trigonal LiTe2Y (P3m1) by HSE06 => calculated smallest direct gap 2.955 eV, hole mass (harmonic mean over directions) 0.356 m_e